Calculated properties

* P42/nmc-phase ZrO2 whose cation sites are 6.25% Er and whose O sites are 1.56% vacant, the vacancies compensating the dopant, epitaxially strained to the (001) plane of the polar phase at 0% biaxial strain, in its own lowest-energy orientation, single Zr30Er2O63 SQS: HSE06 on r2SCAN+rVV10 geometries (remark: not checked against measurements; 4f levels left out) calculated Eg (counting any defect levels) 5.58 eV